According to r2SCAN+rVV10, monoclinic ZrAu2AsP in P2_1/m, #11 has a formation energy of -0.59 eV/atom.